First-principles data

Compound	Symmetry	Case	Method	Remark	Result
HCO adsorbed on Pt(111)	-	-	r2SCAN+rVV10//rev-vdW-DF2	the same calculation in rev-vdW-DF2 missed its lab check	formation energy (against CH4(g), H2O(g) and H2(g)) 1.50 eV
Ni₃Si	Pm3̄m	interstitial O atom, most stable position, O coordination: 1 Si + 3 Ni, O source: O₂(g)	PBEsol on rescaled r2SCAN geometries	not checked against measurements	solution energy (without zero-point energy) 1.07 eV; solution energy (with zero-point energy from r2SCAN) 1.14 eV
Ru(0001) (clean surface)	-	RuO4 adsorbed on a full inhibitor layer of acetic acid (bound by AcOH → C2H3O2* + ½ H2; 7.6 per nm²), 1.57 nm² surface unit cell	transition-state theory on optB88-vdW//r2SCAN+rVV10	not checked against measurements; each molecule is taken to wait as the bound ion; the adsorbed precursor is ionized, so this holds only at about one per cell; with estimated vibrations	Arrhenius activation energy of molecular desorption (250 °C) 1.06 eV; log10 of the rate constant of molecular desorption in s⁻¹ (150 °C) 2.8; log10 of the rate constant of molecular desorption in s⁻¹ (250 °C) 5.2; log10 of the rate constant of molecular desorption in s⁻¹ (350 °C) 6.8
gas-phase oxidative addition NbCp(CO)3 + Si2H6 → Nb(SiH3)2Cp(CO)3	-	-	PW6B95-D3(BJ)//ωB97X-D3(BJ)	the same calculation in ωB97M-V missed its lab check on transition metals' reaction enthalpies	reaction enthalpy at 298 K -120.1 kJ/mol
α-quartz O₂Si	-	As atom occupying a Si lattice site paired with an interstitial H atom, net magnetization 1 μB (q = -1), 0 μB (q = -2), metastable geometry for q = -2	r²SCAN	it has rearranged away from the named sites; one charge is never the lowest (negative U); the pair isn't bound at some charges; one charge would lose its carrier to a band	mass-weighted displacement ΔQ between the charge states (-1/-2) 7.29 amu^½ Å; largest displacement of an atom between the charge states (-1/-2) 0.61 Å
gas-phase abstraction Ru(cymene)(chd) + H → Ru(cyclo[C(CH(CH2)(CH3))CHCHC(CH3)CHCH])(chd) + H2	-	chd: 1,3-cyclohexadiene, cymene: p-cymene	transition-state theory with Eckart tunneling on PW6B95-D3(BJ)//ωB97X-D3(BJ)	not checked against measurements	log10 of the rate constant in cm³ molecule⁻¹ s⁻¹ (100 °C, high-pressure limit) -15.1; log10 of the rate constant in cm³ molecule⁻¹ s⁻¹ (200 °C, high-pressure limit) -14.2; log10 of the rate constant in cm³ molecule⁻¹ s⁻¹ (300 °C, high-pressure limit) -13.6; log10 of the rate constant in cm³ molecule⁻¹ s⁻¹ (400 °C, high-pressure limit) -13.2
H₂O₂ + Ge(OH)(GeH₃)(SiH₃)₂ reaction yielding H₂O + Ge(OH)(SiH₃)₂(OGeH₃) in water	-	pure water as a continuum only, non-dissociated solutes at 1 mol/L	ωB97M-V/SMD//B3LYP-D4	checked against only a few measurements	Gibbs energy of reaction at 25 °C -360.2 kJ/mol; electronic energy of reaction -374.3 kJ/mol
V_O defect in the interface region of a-HfO₂ on a-InGaZnO₄	-	3-coordinated site (all Hf) in amorphous HfO₂, 3.1 Å away from interface 1	TASK	one site in one model; shallow levels aren't counted; a nearby site is lower; a lower state of another sort isn't counted; a lower structure may be missing	stable charge across the gap of amorphous InGaZnO4 2 e
the gas-phase dissociative ionization e⁻ + BH2(NMe3) → BH2⁺ + NMe3 + 2 e⁻	-	-	B2GP-PLYP-D3(BJ)//ωB97X-D3(BJ)	not checked against measurements	thermochemical threshold energy at 0 K 9.83 eV
bare Rh(111) slab	-	C atom (in C2H6N; bonded to 3 H and N; one of 2 alike) of reacted Sn(NMe2)4 (split into C6H18N3Sn (on Rh) and C2H6N (on Rh)), surface concentration Γ = 1.01 nm⁻²	PBEsol ΔSCF on r2SCAN+rVV10 geometries	not checked against measurements; other products may be lower	core-level C 1s binding-energy shift (relative to C bonded to 3 H and N in gaseous Sn(NMe2)4, after adding the adsorbate-free surface's work function) -0.48 eV
bare Mo(110) slab	-	Si atom (bonded to N and 3 C) of intact adsorbed SiMe3(NEt2), surface concentration Γ = 0.89 nm⁻²	r2SCAN ΔSCF on r2SCAN+rVV10 geometries	not checked against measurements	initial-state part of the Si 2p3/2 shift (relative to Si bonded to N and 3 C in gaseous SiMe3(NEt2), after adding the adsorbate-free surface's work function) 2.01 eV
Ir(111) with a 1,5-cyclooctadiene adlayer	-	1.03 nm² cell, cod: 1,5-cyclooctadiene	rev-vdW-DF2	-	work function (3.9 per nm²) 4.50 eV; mean Bader charge per adsorbate (3.9 per nm²) -0.17 e
H interstitial in amorphous In-Ga-Zn-O (In:Ga:Zn = 3:1:1)	-	168-atom supercell, sample 2	r2SCAN + transition-state theory	a learned potential made the glass; not checked against measurements	ratio of the proton's diffusivity to the deuteron's (at 100 °C) 3.0; ratio of the proton's diffusivity to the deuteron's (at 200 °C) 2.3; ratio of the proton's diffusivity to the deuteron's (at 300 °C) 1.9; ratio of the proton's diffusivity to the deuteron's (at 400 °C) 1.8
tetragonal (P42/nmc) ZrO2 with Sr on 3.12% of the cation sites and compensating vacancies on 1.56% of the O sites	-	clamped to the polar phase's (111) plane at 0% biaxial strain, in its own lowest orientation, one quasi-random Zr31SrO63 cell	GGA-PBEsol	the same calculation in r2SCAN+rVV10 missed its lab check	energy relative to the polar Pca21 film 17.7 meV per formula unit
reaction Mo(NH2)Cp2* → MoCp2(NH)* + H* on Mo/N-terminated β-Mo2N(001)	-	-	r2SCAN+rVV10//rev-vdW-DF2	the same calculation in rev-vdW-DF2 missed its lab check	activation barrier from the adsorbed reactant 1.23 eV
gaseous IrH(SiH3)Cl3	-	-	r2SCAN-D4//ωB97X-D3(BJ)	a ground state's spin is unsure; a species has a lower, rearranged form; strong spin-orbit coupling is left out	energy of the triplet relative to the singlet -24.1 kJ/mol
free-standing (1̄01) slab of monoclinic (P21/c) HfO₂ with 8 cation layers	-	surface loading of 4 H₂O for every 35 Å² of each face	LDA on r2SCAN+rVV10 geometries	not checked against measurements	energy relative to the bulk monoclinic (P21/c) phase and free H2O at 0 K -306.1 meV per cation
gas-phase dissociation AlMe2(CH2SiMe3)⁻ → AlMe(CH2SiMe3) + CH3⁻	-	-	ωB97M-V//ωB97X-D3(BJ)	not checked against measurements; the ion is at best metastable	dissociation energy at 0 K 3.54 eV
aluminum vacancy defect on the (111)-oriented surface of CsCl-type RhAl terminated by Al atoms	-	most stable termination, unreconstructed	r²SCAN	not checked against measurements; this ideal face wouldn't be stable in equilibrium	effective formation energy (against the bulk, stoichiometric crystal at 300 °C) 0.60 eV
Al₂O₃/GaN(0001) interface	-	Al atom (bonded to 3 O at 1.76 to 1.80 Å and 1 N at 1.86 Å; 0.9 Å into the amorphous Al2O3 from the interface at the N face (000-1) of GaN) in a stack	PBEsol ΔSCF on HSE06 geometries	atoms' shifts narrowly missed their lab check; one small model of the interface; the glass has partly ordered; the frozen core made Al's shifts 12% off in test molecules	core-level Al 2p binding-energy shift (relative to the mean line inside the amorphous Al2O3) -0.20 eV; initial-state part of the Al 2p shift (relative to the mean line inside the amorphous Al2O3) 0.06 eV; final-state (screening) part of the Al 2p shift (relative to the mean line inside the amorphous Al2O3) -0.26 eV
clean TiN (100) facet	-	reaction [C5H7O2]* + Mo(NtBu)2(NMe2)2 → NMe2* + [C5H7O2]Mo(NtBu)2(NMe2)* (Mo(NtBu)2(NMe2)2 = bis(tert-butylimido)bis(dimethylamido)molybdenum) at a full inhibitor layer of acetylacetone (enol) (bound by Hacac → C5H7O2* + ½ H2; 3.4 per nm²), 1.78 nm² surface unit cell, gas-phase pressure of 10 Pa	transition-state theory on rev-vdW-DF2//r2SCAN+rVV10	not checked against measurements; from a constrained structure, not a true saddle; its electronic state is in doubt; the final products' energy is unknown; with estimated vibrations	log10 of the net rate per site in s⁻¹, ignoring competing reactions (150 °C) -64.3; log10 of the net rate per site in s⁻¹, ignoring competing reactions (250 °C) -53.4; log10 of the net rate per site in s⁻¹, ignoring competing reactions (350 °C) -46.0
gaseous CF3CF=CH2	-	name: 2,3,3,3-tetrafluoropropene	r2SCAN-D4//ωB97X-D3(BJ)	-	adiabatic ionization energy 10.48 eV
amorphous InGaZnO_x (In/Ga/Zn molar ratio 2/1/1)	-	In atom (bonded to 6 O; 2.63 Å from the defect) at interstitial H (charge -1; as a hydroxyl; nearest metals In at 2.6 Å, Zn at 2.6 Å, In at 2.6 Å, In at 2.6 Å and Zn at 2.7 Å)	HSE06 on r2SCAN geometries	such values missed their lab check, which had only other elements; a learned potential made the glass; it may ionize in a larger cell; metals trap two of the electrons, and in HSE06 such forms are almost never as stable as charge +1	quadrupole coupling C_Q of ¹¹⁵In -234 MHz
β-Ga₂O₃	-	vacancy on O's site, fourfold-coordinated O site, +2 charge state, free-carrier scattering neglected, defect concentration 1×10²⁰ cm⁻³	HSE06 (partly with r2SCAN force constants) + T-matrix and Boltzmann transport	the same calculation in r2SCAN missed its lab check on dopants that give free carriers; the defect's scattering is probably a little low; a lower structure may have been missed; this charge state may not be the stable one	mean phonon-defect scattering rate (1.5 THz) 3.8 ns⁻¹; mean phonon-defect scattering rate (2 THz) 15 ns⁻¹; mean phonon-defect scattering rate (3 THz) 72 ns⁻¹; mean phonon-defect scattering rate (4 THz) 90 ns⁻¹; mean phonon-defect scattering rate (6 THz) 95 ns⁻¹